Relaxed structures from a DFT study of interstitial H near the interface of amorphous HfO2 on amorphous In2O3

They can include metastable forms and reference structures, such as a clean host or a free molecule. Learned potentials proposed many of the starting structures, and made any amorphous part.

A periodic cell (HHf40In52O158, charge +1), relaxed in r2SCAN:
251
Lattice="11 0 0 0 11 0 0 0 26.2338" pbc="T T T"
O 10.877 9.492 0.01
Hf 7.716 8.135 0.218
Hf 5.592 5.471 0.329
O 9.525 7.144 0.265
O 5.832 9.46 0.263
O 10.987 4.58 0.42
O 3.899 6.437 0.52
In 9.831 0.234 0.633
O 1.065 0.834 0.567
In 1.811 5.695 0.572
O 7.728 0.875 0.748
O 2.723 3.679 0.991
O 2.786 9.681 1.11
In 5.729 0.337 1.394
In 0.766 2.909 1.409
In 4.298 8.284 1.393
O 3.786 1.272 1.594
O 6.518 7.164 1.635
O 8.668 9.34 1.667
O 9.909 1.987 1.888
In 10.735 8.325 1.891
In 7.929 2.856 2.044
O 5.588 4.597 2.107
O 1.528 7.252 2.073
In 2.127 0.153 2.448
O 6.102 2.012 2.645
In 4.192 3.066 2.699
O 1.024 4.759 2.897
O 8.246 4.692 3.088
O 0.205 10.187 3.065
O 5.633 10.166 3.238
O 1.379 1.956 3.287
In 7.498 9.18 3.338
O 4.271 7.49 3.377
In 6.482 5.944 3.451
In 10.16 5.336 3.604
O 10.044 7.456 3.734
In 2.372 6.434 3.78
In 10.302 1.42 3.913
O 8.261 1.965 4.084
O 3.51 4.509 4.175
O 7.171 7.571 4.499
O 2.691 10.556 4.498
In 6.348 0.943 4.566
O 4.352 1.993 4.653
In 1.582 3.603 4.659
O 10.436 3.418 4.761
In 4.245 9.042 4.827
In 0.805 9.577 5.026
O 7.898 10.413 4.958
O 2.254 8.039 5.271
O 6.41 5.01 5.409
In 8.293 3.597 5.451
O 1.288 5.585 5.567
In 8.973 7.523 5.639
O 10.737 0.465 5.694
O 9.238 5.493 5.671
In 4.801 3.708 5.816
In 3.211 0.865 6.131
O 6.705 2.394 6.208
O 5.115 10.69 6.167
O 1.851 2.556 6.441
O 10.389 8.886 6.471
O 4.635 7.903 6.611
In 9.018 10.547 6.661
In 10.771 4.934 6.999
In 2.634 6.725 6.983
In 6.037 6.331 7.125
O 4.189 5.189 7.245
O 7.602 7.895 7.179
O 9.669 3.098 7.434
In 0.345 1.59 7.53
O 4.225 2.324 7.476
O 1.904 10.888 7.616
In 5.751 9.321 7.828
In 6.024 1.357 7.857
O 1.573 5.016 8.139
O 7.431 10.757 8.093
O 10.102 6.465 8.289
O 10.151 0.094 8.396
In 2.986 3.614 8.535
O 7.299 5.149 8.594
O 1.728 7.699 8.581
In 0.402 9.273 8.569
O 4.742 10.927 9.013
In 8.293 7.16 9.07
O 5.955 7.63 9.069
In 8.717 3.495 9.32
O 1.533 2.162 9.37
In 2.687 0.333 9.596
O 6.646 2.373 9.59
In 0.71 6.079 9.7
O 9.582 8.846 9.69
O 10.442 4.395 10.011
In 8.661 10.804 9.975
O 4.05 4.183 10.198
In 6.039 4.473 10.162
O 1.354 9.991 10.455
O 9.355 1.809 10.621
In 5.622 0.798 10.832
O 6.701 9.967 10.913
In 0.38 2.907 11.071
In 5.723 7.967 11.101
O 7.909 7.314 11.193
O 7.833 4.261 11.281
O 3.615 7.47 11.292
O 3.643 1.054 11.356
O 0.483 7.163 11.447
O 1.686 4.748 11.539
O 5.743 5.903 11.739
In 9.702 8.269 11.802
In 2.002 8.611 11.874
In 3.663 5.431 11.966
O 9.088 10.305 12.036
In 8.311 2.6 12.414
O 6.74 1.23 12.479
O 1.005 1.627 12.722
In 7.7 5.822 12.736
O 10.236 3.684 12.869
In 0.238 5.515 12.944
In 3.089 2.201 13.015
H 4.8 9.419 12.989
O 4.434 3.719 13.127
In 10.579 0.042 13.24
O 5.633 8.927 13.191
In 7.291 10.351 13.226
O 0.215 9.065 13.296
O 9.51 6.793 13.387
O 3.15 9.118 13.571
O 9.277 1.554 13.994
O 7.204 3.509 14.159
O 1.572 3.967 14.246
O 3.951 6.1 14.219
O 3.677 0.989 14.597
Hf 0.12 2.669 14.609
O 6.721 6.038 14.551
O 0.782 6.47 14.736
O 8.673 9.268 14.655
Hf 5.392 4.343 14.808
Hf 4.394 8.068 14.933
In 2.233 10.451 14.878
O 6.9 0.382 15.136
O 0.5 0.566 15.114
Hf 10.439 8.047 15.115
Hf 2.39 5.479 15.539
Hf 7.941 2.236 15.601
O 9.679 3.648 15.646
O 1.208 8.83 15.734
O 6.125 8.394 15.81
O 3.584 3.861 15.944
Hf 4.927 0.667 16.214
O 3.82 9.755 16.151
O 5.896 2.618 16.251
O 9.241 6.54 16.251
Hf 7.172 6.838 16.426
O 3.293 7.171 16.425
Hf 8.08 10.101 16.471
O 9.137 0.853 16.582
O 0.887 2.459 16.605
O 5.705 5.378 16.692
O 10.03 9.37 16.862
Hf 9.401 4.752 17.294
Hf 0.074 0.796 17.414
O 1.693 5.056 17.378
O 8.033 3.251 17.463
Hf 2.204 8.536 17.46
O 6.241 10.718 17.453
O 3.645 1.19 17.627
Hf 2.56 3.138 17.672
O 7.809 8.388 17.724
O 1.487 10.432 17.894
Hf 6.24 4.01 18.005
O 7.652 5.637 18.23
O 0.609 7.491 18.154
O 4.398 3.461 18.558
O 10.588 4.455 18.81
Hf 9.876 8.636 18.796
O 8.473 10.389 18.8
O 10.071 1.566 19.045
O 1.488 1.693 18.959
Hf 6.558 9.685 19.116
O 3.148 9.069 19.233
Hf 2.915 0.172 19.394
Hf 1.187 5.829 19.398
O 5.83 7.852 19.372
O 3.12 6.31 19.549
O 2.128 3.908 19.65
O 9.048 7.205 19.894
O 4.966 10.743 19.896
O 6.14 4.473 20.076
Hf 0.23 2.933 20.152
Hf 7.142 6.407 20.219
O 10.487 9.888 20.239
Hf 8.935 0.594 20.433
Hf 4.097 3.667 20.535
Hf 4.022 7.675 20.52
O 7.205 1.794 20.591
O 0.513 7.402 20.679
O 3.659 1.706 20.789
O 7.189 10.233 21.048
O 0.281 4.901 21.199
O 1.914 10.759 21.213
O 9.577 2.479 21.35
O 8.431 5.131 21.281
Hf 5.629 0.772 21.542
O 5.478 6.649 21.504
Hf 0.843 9.095 21.732
Hf 7.456 3.484 21.833
Hf 9.897 6.526 21.849
O 1.086 2.463 22.003
O 3.198 4.723 21.982
O 7.801 7.585 21.991
O 5.377 2.846 22.145
O 2.785 8.063 22.052
O 9.33 0.112 22.374
O 10.012 8.518 22.64
O 4.255 10.915 22.724
Hf 2.471 1.059 22.83
Hf 8.047 9.55 22.885
Hf 1.32 4.436 23.036
O 6.462 4.778 23.192
O 0.643 6.445 23.229
Hf 10.231 1.776 23.295
Hf 6.492 6.796 23.383
O 6.783 0.317 23.505
O 8.21 2.769 23.517
Hf 4.443 4.397 23.621
O 6.161 8.828 23.631
O 0.815 0.589 23.835
O 2.995 2.82 23.815
O 1.157 9.03 23.819
O 9.204 6.272 23.893
O 10.756 3.644 24.019
O 4.567 6.433 23.966
Hf 2.628 7.306 24.013
O 2.506 5.223 24.515
Hf 5.032 10.297 24.534
Hf 10.477 7.862 24.686
O 8.582 9.003 24.797
O 3.146 0.427 24.864
O 3.529 8.907 24.919
O 9.356 1.108 25.023
Hf 7.434 1.769 25.108
In 9.405 4.749 25.335
O 6.899 6.55 25.414
O 4.994 3.87 25.506
O 5.492 1.116 25.583
O 1.285 7.371 25.612
Hf 1.782 10.091 25.555
In 3.551 2.238 25.878
O 7.839 3.599 26.193

A periodic cell (HHf40In52O158, charge +1), relaxed in r2SCAN:
251
Lattice="11 0 0 0 11 0 0 0 26.2338" pbc="T T T"
Hf 7.712 8.144 0.196
Hf 5.662 5.428 0.31
O 9.52 7.167 0.264
O 5.817 9.471 0.283
O 10.958 4.587 0.413
In 1.824 5.668 0.477
O 3.944 6.385 0.496
In 9.805 0.242 0.648
O 1.031 0.841 0.583
O 7.695 0.914 0.757
O 2.688 3.673 0.992
O 2.759 9.669 1.118
In 4.266 8.256 1.312
In 5.691 0.344 1.405
In 0.724 2.913 1.411
O 3.746 1.274 1.601
O 6.541 7.144 1.603
O 8.662 9.386 1.629
In 10.744 8.312 1.85
O 9.871 2.002 1.924
In 7.883 2.869 2.032
O 1.524 7.19 2.017
O 5.589 4.583 2.107
In 2.093 0.148 2.451
O 6.073 2.007 2.664
In 4.181 3.067 2.681
O 0.953 4.703 2.904
O 0.207 10.135 3.052
O 8.175 4.689 3.167
O 1.313 1.933 3.308
O 4.305 7.45 3.337
In 7.498 9.234 3.292
O 5.613 10.184 3.258
In 6.301 6.044 3.445
In 10.119 5.357 3.572
In 2.368 6.406 3.716
O 9.993 7.459 3.679
In 10.251 1.465 3.966
O 8.22 1.991 4.089
O 3.486 4.514 4.139
O 7.096 7.647 4.465
O 2.685 10.546 4.495
In 6.323 0.945 4.591
O 4.316 2.006 4.647
In 1.579 3.576 4.636
In 4.259 9.034 4.8
O 10.398 3.455 4.887
O 7.914 10.434 4.934
In 0.792 9.564 5.013
O 2.259 8.021 5.188
In 8.123 3.737 5.284
O 6.312 5.085 5.39
O 1.284 5.585 5.508
In 8.889 7.565 5.567
O 10.718 0.454 5.706
O 9.187 5.546 5.665
In 4.758 3.708 5.815
In 3.208 0.857 6.116
O 6.669 2.46 6.204
O 5.107 10.691 6.165
O 1.839 2.539 6.43
O 10.353 8.852 6.447
O 4.601 7.918 6.62
In 8.998 10.544 6.665
In 10.766 4.818 6.829
In 2.616 6.702 6.888
O 4.123 5.186 7.213
In 5.967 6.333 7.189
O 7.574 7.909 7.167
O 4.208 2.311 7.476
In 0.347 1.575 7.561
O 1.882 10.851 7.573
O 9.83 3.095 7.656
In 5.742 9.351 7.848
In 6.048 1.429 7.901
O 1.506 4.956 8.084
O 7.415 10.798 8.07
O 10.139 0.067 8.41
O 1.574 7.65 8.4
In 2.961 3.607 8.537
O 9.836 5.968 8.472
In 0.413 9.327 8.524
O 7.209 5.139 8.583
O 4.709 10.938 9.043
In 8.198 7.195 9.066
O 5.928 7.661 9.094
O 1.595 2.073 9.411
In 9.049 3.948 9.405
In 2.704 0.256 9.544
In 0.652 6.122 9.553
O 9.638 8.761 9.636
O 6.469 2.282 9.732
In 8.672 10.805 10.013
O 4.059 4.256 10.123
In 6.079 4.354 10.177
O 1.44 9.88 10.392
O 10.759 4.46 10.499
O 9.414 1.819 10.609
O 6.744 9.937 10.777
In 5.637 0.713 10.889
In 0.42 2.607 11.184
O 7.944 4.235 11.235
O 7.966 7.262 11.173
In 5.742 7.95 11.177
O 3.628 7.381 11.293
O 0.619 6.997 11.409
O 3.596 0.886 11.569
O 5.823 5.831 11.712
In 9.779 8.184 11.726
In 2.031 8.532 11.894
O 1.996 4.165 11.95
In 3.758 5.373 11.967
O 9.068 10.2 12.057
H 3.481 0.159 12.209
In 8.335 2.525 12.39
O 6.786 1.12 12.511
In 7.733 5.782 12.737
In 0.293 5.294 12.768
O 0.973 1.421 12.882
O 10.249 3.528 12.962
O 4.593 3.674 13.126
O 5.853 8.683 13.178
O 0.237 8.943 13.189
In 2.885 2.554 13.271
O 9.59 6.692 13.316
In 7.254 10.219 13.276
O 3.162 9.245 13.49
In 10.403 10.832 13.52
O 9.214 1.485 14.045
O 7.262 3.532 14.094
O 4.046 6.101 14.168
O 1.536 3.841 14.468
O 0.915 6.386 14.503
O 3.612 1.09 14.61
O 6.834 6.039 14.583
Hf 0.048 2.56 14.714
Hf 4.518 8.153 14.717
Hf 5.465 4.371 14.792
O 8.906 9.32 14.757
In 2.219 10.495 14.858
Hf 10.513 7.814 14.961
O 6.909 0.344 15.16
O 0.444 0.491 15.254
Hf 2.471 5.511 15.522
Hf 7.908 2.25 15.595
O 9.632 3.643 15.665
O 1.117 8.795 15.676
O 6.155 8.425 15.831
O 3.631 3.887 15.919
O 3.868 9.795 16.032
Hf 4.928 0.665 16.173
O 5.9 2.654 16.201
O 9.314 6.541 16.228
O 3.323 7.243 16.295
Hf 7.194 6.886 16.432
O 9.107 0.959 16.632
Hf 8.159 10.165 16.556
O 0.84 2.426 16.691
O 5.715 5.437 16.694
O 10.155 9.733 17.166
Hf 9.383 4.745 17.3
O 1.738 5.09 17.353
Hf 2.233 8.548 17.362
Hf 0.047 0.697 17.495
O 7.994 3.274 17.483
O 6.241 10.729 17.468
O 3.69 1.224 17.625
Hf 2.545 3.118 17.632
O 7.953 8.416 17.709
O 1.66 10.469 17.784
Hf 6.218 4.056 17.994
O 0.647 7.507 18.116
O 7.668 5.672 18.232
O 4.381 3.498 18.539
O 10.599 4.472 18.795
Hf 9.961 8.649 18.863
O 8.402 10.44 18.893
O 1.481 1.64 19.012
O 10.045 1.586 19.093
Hf 6.539 9.708 19.131
O 3.163 9.034 19.176
O 5.851 7.846 19.325
Hf 2.932 0.165 19.357
Hf 1.201 5.834 19.354
O 2.105 3.891 19.612
O 3.147 6.247 19.581
O 9.034 7.224 19.929
O 4.949 10.743 19.909
Hf 0.223 2.936 20.142
O 6.133 4.496 20.071
Hf 7.146 6.424 20.207
O 10.527 9.954 20.256
Hf 8.897 0.642 20.469
Hf 4.078 3.7 20.507
Hf 4.021 7.677 20.478
O 7.182 1.831 20.624
O 0.486 7.453 20.61
O 3.68 1.731 20.773
O 7.128 10.263 21.104
O 0.284 4.932 21.18
O 1.957 10.753 21.214
O 8.423 5.155 21.299
O 9.559 2.526 21.384
Hf 5.595 0.808 21.536
O 5.477 6.679 21.483
Hf 0.861 9.112 21.722
Hf 9.897 6.55 21.83
Hf 7.444 3.518 21.854
O 1.077 2.477 21.998
O 3.176 4.729 21.979
O 7.789 7.615 22.011
O 2.79 8.078 22.018
O 5.357 2.889 22.158
O 9.304 0.142 22.403
O 10.015 8.543 22.629
O 4.256 10.95 22.746
Hf 2.452 1.071 22.821
Hf 8.035 9.57 22.891
Hf 1.31 4.457 23.008
O 6.45 4.811 23.206
O 0.676 6.49 23.177
Hf 10.219 1.804 23.309
Hf 6.447 6.833 23.359
O 6.782 0.35 23.568
O 8.196 2.825 23.558
Hf 4.432 4.4 23.604
O 6.152 8.857 23.663
O 0.797 0.609 23.831
O 2.982 2.827 23.813
O 1.17 9.058 23.805
O 9.252 6.288 23.894
O 4.529 6.449 23.919
O 10.757 3.671 24.014
Hf 2.619 7.324 23.978
O 2.481 5.235 24.515
Hf 5.019 10.323 24.546
Hf 10.473 7.885 24.667
O 8.591 9.027 24.797
O 3.12 0.432 24.871
O 3.526 8.907 24.936
O 9.344 1.164 25.056
Hf 7.402 1.778 25.106
In 9.38 4.75 25.316
O 6.899 6.571 25.379
O 4.974 3.865 25.492
O 5.456 1.133 25.611
O 1.279 7.391 25.592
Hf 1.768 10.091 25.553
In 3.52 2.246 25.871
O 7.764 3.681 26.221
O 10.867 9.507 26.231

A periodic cell (HHf40In52O158, net moment 1 μB), relaxed in r2SCAN:
251
Lattice="11 0 0 0 11 0 0 0 26.2338" pbc="T T T"
Hf 7.716 8.143 0.219
O 5.847 9.479 0.23
Hf 5.537 5.517 0.318
O 9.526 7.152 0.261
O 10.996 4.577 0.388
O 3.858 6.495 0.518
In 9.844 0.236 0.642
O 1.066 0.839 0.555
In 1.788 5.717 0.629
O 7.738 0.862 0.736
O 2.719 3.695 0.982
O 2.798 9.69 1.104
In 5.731 0.355 1.379
In 0.761 2.918 1.404
In 4.33 8.318 1.449
O 3.78 1.285 1.579
O 6.461 7.212 1.627
O 8.658 9.335 1.666
O 9.898 2.002 1.881
In 10.709 8.342 1.908
In 7.926 2.892 2.037
O 5.558 4.63 2.086
O 1.505 7.285 2.096
In 2.122 0.162 2.447
O 6.097 2.036 2.619
In 4.181 3.082 2.692
O 1.002 4.78 2.877
O 8.245 4.774 2.963
O 0.177 10.216 3.042
O 5.6 10.161 3.191
O 1.363 1.97 3.276
In 7.474 9.198 3.34
In 6.478 5.949 3.446
O 4.246 7.499 3.414
In 10.131 5.358 3.604
In 2.345 6.459 3.806
O 10.037 7.485 3.763
In 10.274 1.45 3.912
O 8.235 2.034 4.083
O 3.489 4.518 4.17
O 7.15 7.584 4.496
O 2.653 10.564 4.489
In 6.319 0.968 4.558
O 4.336 1.997 4.638
In 1.566 3.617 4.649
O 10.422 3.444 4.762
In 4.205 9.05 4.864
O 7.866 10.465 4.931
In 0.754 9.591 5.017
O 2.211 8.063 5.298
O 6.393 5.004 5.404
In 8.275 3.584 5.53
O 9.195 5.499 5.648
O 1.266 5.599 5.562
O 10.693 0.48 5.688
In 8.934 7.531 5.669
In 4.773 3.711 5.816
In 3.179 0.868 6.129
O 6.671 2.382 6.227
O 5.067 10.675 6.165
O 1.82 2.563 6.431
O 10.336 8.913 6.482
O 4.58 7.898 6.656
In 8.96 10.577 6.661
In 10.739 4.941 6.972
In 2.597 6.745 7.01
In 5.994 6.329 7.133
O 7.533 7.895 7.191
O 4.15 5.187 7.251
O 9.616 3.116 7.429
In 0.315 1.598 7.527
O 4.191 2.329 7.471
O 1.862 10.9 7.619
In 5.986 1.367 7.89
In 5.696 9.326 7.872
O 1.529 5.024 8.134
O 7.382 10.76 8.103
O 10.018 6.455 8.268
O 10.097 0.122 8.399
In 2.956 3.629 8.532
O 7.25 5.16 8.606
O 1.662 7.71 8.611
In 0.341 9.299 8.552
O 4.699 10.952 9.045
In 8.219 7.181 9.096
O 5.915 7.665 9.146
In 8.671 3.509 9.331
O 1.503 2.176 9.373
In 2.652 0.352 9.606
O 6.606 2.396 9.62
In 0.62 6.08 9.672
O 9.528 8.854 9.704
O 10.399 4.39 10.032
In 8.613 10.816 9.991
O 4.013 4.176 10.211
In 6.003 4.501 10.185
O 1.27 10.034 10.44
O 9.319 1.819 10.639
In 5.579 0.851 10.88
O 6.667 10.027 10.934
In 0.351 2.893 11.075
O 7.85 7.319 11.229
In 5.662 8.028 11.194
O 7.798 4.288 11.315
O 3.538 7.48 11.344
O 3.59 1.03 11.414
O 0.378 7.134 11.43
O 1.648 4.736 11.561
O 5.686 5.919 11.757
In 9.62 8.268 11.823
In 1.881 8.589 11.774
In 3.618 5.424 11.97
O 9.034 10.307 12.072
In 8.288 2.617 12.421
O 6.699 1.27 12.547
O 0.966 1.608 12.738
In 7.618 5.845 12.789
O 10.228 3.671 12.888
In 0.178 5.511 12.927
In 3.047 2.239 13.043
O 4.458 3.703 13.133
H 3.859 9.685 13.062
O 5.656 8.861 13.242
In 7.196 10.319 13.213
In 10.547 0.021 13.251
O 0.192 9.031 13.276
O 9.458 6.783 13.424
O 3.087 9.254 13.471
O 9.262 1.57 14.004
O 7.252 3.669 14.203
O 1.612 3.919 14.249
O 3.924 6.085 14.175
O 3.664 1.028 14.626
Hf 0.13 2.654 14.603
O 6.534 6.235 14.569
O 0.759 6.431 14.724
O 8.723 9.264 14.694
Hf 5.368 4.375 14.81
Hf 4.664 8.017 14.846
In 2.252 10.504 14.997
O 6.924 0.372 15.15
O 0.468 0.541 15.121
Hf 10.453 8.048 15.104
Hf 2.398 5.502 15.519
Hf 7.959 2.247 15.586
O 9.713 3.642 15.659
O 1.264 8.791 15.675
O 3.61 3.887 15.948
O 6.227 8.455 15.949
O 3.95 9.729 16.018
Hf 4.983 0.651 16.191
O 5.921 2.62 16.226
O 9.252 6.519 16.255
O 3.369 7.165 16.372
Hf 7.221 6.841 16.493
Hf 8.117 10.1 16.486
O 9.145 0.869 16.584
O 0.92 2.421 16.603
O 5.758 5.367 16.719
O 10.102 9.415 16.891
Hf 9.43 4.73 17.303
Hf 0.091 0.755 17.405
O 1.717 5.05 17.369
Hf 2.265 8.482 17.408
O 8.061 3.234 17.466
O 6.282 10.738 17.487
O 3.702 1.172 17.62
Hf 2.588 3.123 17.651
O 7.905 8.374 17.772
O 1.603 10.434 17.764
Hf 6.271 3.989 18.011
O 0.655 7.478 18.124
O 7.694 5.617 18.259
O 4.426 3.445 18.547
O 10.624 4.438 18.807
Hf 9.928 8.622 18.81
O 8.51 10.388 18.808
O 10.1 1.558 19.036
O 1.517 1.65 18.954
Hf 6.598 9.669 19.121
O 3.167 9.043 19.192
O 5.863 7.828 19.35
Hf 2.956 0.146 19.363
Hf 1.222 5.814 19.386
O 3.153 6.296 19.547
O 2.156 3.884 19.628
O 9.079 7.197 19.91
O 4.984 10.684 19.916
Hf 0.266 2.911 20.14
O 6.158 4.462 20.082
Hf 7.166 6.398 20.235
O 10.546 9.896 20.221
Hf 8.96 0.595 20.427
Hf 4.125 3.644 20.526
Hf 4.049 7.673 20.511
O 7.225 1.784 20.58
O 0.535 7.404 20.65
O 3.7 1.682 20.763
O 7.219 10.222 21.043
O 0.318 4.895 21.182
O 1.958 10.735 21.201
O 9.606 2.472 21.339
O 8.461 5.116 21.282
Hf 5.654 0.752 21.545
O 5.498 6.657 21.508
Hf 0.878 9.083 21.731
Hf 7.475 3.472 21.828
Hf 9.925 6.517 21.844
O 1.119 2.45 21.986
O 3.226 4.706 21.961
O 7.82 7.574 21.992
O 2.808 8.044 22.046
O 5.399 2.828 22.144
O 9.352 0.102 22.363
O 10.034 8.513 22.629
O 4.272 10.911 22.721
Hf 2.494 1.046 22.82
Hf 8.065 9.544 22.881
Hf 1.343 4.429 23.023
O 6.481 4.774 23.175
O 0.659 6.438 23.211
Hf 10.25 1.765 23.29
Hf 6.521 6.79 23.396
O 6.801 0.304 23.488
O 8.229 2.749 23.501
Hf 4.46 4.392 23.611
O 6.172 8.82 23.618
O 0.834 0.575 23.814
O 3.013 2.812 23.802
O 1.175 9.017 23.818
O 9.212 6.271 23.887
O 10.77 3.639 23.993
O 4.598 6.425 23.987
Hf 2.643 7.295 24.024
O 2.532 5.216 24.483
Hf 5.046 10.288 24.537
Hf 10.485 7.863 24.69
O 8.585 8.994 24.79
O 3.157 0.427 24.859
O 3.538 8.911 24.904
O 9.379 1.091 25.012
Hf 7.455 1.758 25.106
In 9.41 4.742 25.321
O 6.913 6.538 25.426
O 4.993 3.889 25.504
O 5.503 1.129 25.561
O 1.285 7.348 25.606
Hf 1.795 10.091 25.556
In 3.555 2.247 25.872
O 7.867 3.567 26.161
O 10.884 9.491 26.231

A periodic cell (HHf40In52O158, charge -1), relaxed in r2SCAN:
251
Lattice="11 0 0 0 11 0 0 0 26.2338" pbc="T T T"
O 10.889 9.496 0.022
Hf 7.732 8.136 0.217
Hf 5.602 5.481 0.332
O 9.531 7.142 0.257
O 5.837 9.47 0.263
O 10.993 4.58 0.438
O 3.91 6.445 0.522
In 9.837 0.238 0.633
O 1.069 0.845 0.574
In 1.822 5.697 0.573
O 7.738 0.867 0.744
O 2.729 3.687 1.001
O 2.793 9.695 1.111
In 5.735 0.351 1.397
In 0.774 2.914 1.43
In 4.307 8.295 1.395
O 3.791 1.289 1.609
O 6.521 7.177 1.629
O 8.687 9.339 1.664
O 9.908 1.985 1.899
In 10.761 8.34 1.907
In 7.941 2.892 2.053
O 5.605 4.607 2.112
O 1.549 7.255 2.067
In 2.131 0.164 2.457
O 6.124 2.021 2.636
In 4.212 3.083 2.718
O 1.058 4.765 2.912
O 8.298 4.781 2.944
O 0.232 10.182 3.098
O 5.638 10.178 3.219
O 1.379 1.966 3.295
In 7.499 9.21 3.326
In 6.544 5.947 3.438
O 4.284 7.515 3.37
In 10.181 5.315 3.6
O 10.065 7.431 3.707
In 2.389 6.455 3.788
In 10.288 1.433 3.926
O 8.264 2.069 4.108
O 3.533 4.54 4.189
O 7.194 7.595 4.486
O 2.725 10.601 4.494
In 6.373 0.991 4.583
O 4.394 2.048 4.661
In 1.606 3.612 4.683
O 10.458 3.424 4.76
In 4.27 9.075 4.812
O 7.961 10.485 4.888
In 0.872 9.64 5.09
O 2.292 8.06 5.26
O 6.487 5.032 5.401
In 8.373 3.597 5.597
O 1.337 5.597 5.591
In 9.022 7.534 5.589
O 10.717 0.487 5.706
O 9.308 5.508 5.691
In 4.838 3.771 5.84
O 5.148 10.714 6.102
In 3.269 0.89 6.153
O 6.738 2.428 6.237
O 1.862 2.529 6.433
O 10.409 8.899 6.453
O 4.69 7.968 6.596
In 9.005 10.53 6.662
In 2.724 6.727 6.983
In 10.847 5.004 7.064
In 6.119 6.42 7.09
O 7.705 7.945 7.147
O 4.304 5.268 7.263
O 4.258 2.389 7.45
In 0.365 1.573 7.538
O 9.717 3.173 7.486
O 1.921 10.838 7.553
In 5.753 9.41 7.835
In 6.077 1.463 7.923
O 7.435 10.809 8.043
O 1.674 4.988 8.159
O 10.144 0.102 8.399
O 10.168 6.451 8.413
O 1.717 7.726 8.461
In 2.972 3.51 8.649
O 7.402 5.213 8.578
In 0.364 9.249 8.55
O 4.756 0.028 8.942
O 6.037 7.7 9.032
In 8.334 7.229 9.084
O 1.529 2.021 9.353
In 8.837 3.63 9.427
In 2.705 0.183 9.597
O 6.744 2.455 9.622
O 9.59 8.883 9.717
In 0.889 6.11 9.76
In 8.662 10.86 10.011
O 10.649 4.369 10.134
In 6.093 4.615 10.103
O 4.227 3.894 10.208
O 1.365 9.825 10.422
O 9.337 1.865 10.661
O 2.754 6.545 10.826
O 6.737 10.174 10.8
In 5.591 0.956 10.862
H 4.035 8.944 10.875
In 0.36 2.691 11.145
In 5.724 8.214 11.066
O 7.869 7.409 11.183
O 3.603 0.956 11.343
O 7.813 4.402 11.354
O 5.583 6.068 11.622
O 0.333 6.986 11.589
In 2.19 8.351 11.668
O 1.999 3.808 11.85
In 9.696 8.277 11.854
In 3.665 5.113 11.97
O 9.034 10.3 12.068
O 6.718 1.296 12.536
In 8.254 2.698 12.484
In 7.479 6.029 12.769
O 0.854 1.424 12.87
In 2.981 2.204 12.911
O 10.2 3.615 12.912
In 0.038 5.466 13.07
O 4.573 3.548 13.172
O 5.882 8.707 13.176
In 7.18 10.345 13.206
O 0.166 9.013 13.373
O 9.344 6.813 13.482
O 3.106 8.768 13.499
In 10.36 10.919 13.511
O 9.18 1.575 14.069
O 3.859 5.97 14.109
O 7.229 3.641 14.275
O 1.388 4.036 14.394
O 3.56 0.954 14.521
O 6.401 6.205 14.569
In 2.219 10.305 14.623
Hf 0.09 2.589 14.657
Hf 4.629 7.934 14.656
O 8.741 9.411 14.673
O 0.682 6.473 14.809
Hf 5.328 4.297 14.851
O 6.826 0.365 15.158
O 0.493 0.479 15.25
Hf 10.412 8.062 15.152
Hf 2.353 5.518 15.531
Hf 7.887 2.219 15.647
O 9.651 3.603 15.706
O 1.189 8.851 15.741
O 3.529 3.85 15.945
O 6.204 8.478 15.87
O 3.824 9.729 16.004
Hf 4.845 0.573 16.141
O 5.848 2.604 16.265
O 9.129 6.507 16.27
O 3.379 7.166 16.31
Hf 7.107 6.854 16.514
Hf 8.02 10.074 16.496
O 9.088 0.823 16.616
O 0.858 2.433 16.655
O 5.688 5.348 16.757
O 10.004 9.351 16.913
Hf 9.356 4.726 17.309
Hf 2.32 8.546 17.337
Hf 0.072 0.722 17.405
O 1.727 5.064 17.408
O 8.004 3.216 17.524
O 6.186 10.719 17.487
O 3.611 1.139 17.602
Hf 2.54 3.115 17.652
O 7.811 8.367 17.799
Hf 6.21 3.967 18.035
O 1.467 10.371 17.966
O 0.682 7.497 18.121
O 7.624 5.606 18.292
O 4.375 3.396 18.579
O 10.587 4.463 18.807
Hf 9.943 8.614 18.829
O 8.455 10.386 18.831
O 1.488 1.664 18.987
O 10.065 1.559 19.052
Hf 6.548 9.686 19.131
O 3.211 9.037 19.177
Hf 2.906 0.151 19.374
Hf 1.204 5.834 19.357
O 5.828 7.838 19.381
O 3.151 6.246 19.6
O 2.109 3.892 19.654
O 9.062 7.184 19.909
O 4.95 10.741 19.929
Hf 0.224 2.929 20.133
O 6.102 4.464 20.111
Hf 7.139 6.401 20.22
O 10.481 9.903 20.269
Hf 8.932 0.596 20.432
Hf 4.064 3.667 20.538
Hf 4.019 7.67 20.509
O 7.194 1.798 20.605
O 0.5 7.432 20.64
O 3.646 1.703 20.821
O 7.168 10.238 21.077
O 0.275 4.916 21.202
O 1.928 10.739 21.224
O 8.418 5.132 21.302
O 9.572 2.489 21.354
Hf 5.614 0.777 21.548
O 5.477 6.659 21.519
Hf 0.844 9.096 21.738
Hf 7.439 3.485 21.841
Hf 9.902 6.525 21.837
O 1.077 2.467 22.008
O 3.186 4.724 22.003
O 7.802 7.595 22
O 2.783 8.064 22.05
O 5.363 2.848 22.172
O 9.323 0.122 22.386
O 10.014 8.52 22.646
O 4.258 10.916 22.745
Hf 2.475 1.063 22.824
Hf 8.049 9.555 22.888
Hf 1.313 4.445 23.028
O 6.459 4.78 23.211
O 0.66 6.466 23.211
Hf 10.234 1.788 23.288
Hf 6.485 6.802 23.377
O 6.789 0.314 23.539
O 8.207 2.765 23.518
Hf 4.44 4.394 23.626
O 6.166 8.829 23.654
O 0.818 0.593 23.833
O 2.993 2.818 23.828
O 1.161 9.037 23.827
O 9.225 6.273 23.896
O 10.752 3.656 24.026
O 4.562 6.434 23.973
Hf 2.629 7.307 24.01
O 2.496 5.225 24.523
Hf 5.04 10.303 24.548
Hf 10.481 7.866 24.684
O 8.596 9.015 24.805
O 3.15 0.433 24.875
O 3.529 8.91 24.923
O 9.372 1.124 25.029
Hf 7.443 1.766 25.111
In 9.41 4.763 25.353
O 6.908 6.553 25.412
O 4.989 3.882 25.518
O 5.492 1.131 25.596
O 1.284 7.366 25.611
Hf 1.788 10.097 25.555
In 3.551 2.244 25.889
O 7.842 3.602 26.189
